Computed values

When monoclinic La₃RhSn₃ intermetallic (space group #12) is calculated with HSE06, the computed E_g is 0.00 eV.
We ran r2SCAN with spin–orbit coupling on orthorhombic Ba₂AuO₃ (barium gold oxide) (space group #63) and found that its hole-band spin splitting is 0.00 meV, its valence-band spin-splitting strength α_v is 0.00 eV Å, its CB spin splitting is 0.00 meV and its SOC-induced spin-splitting parameter α (conduction band) is 0.00 eV Å.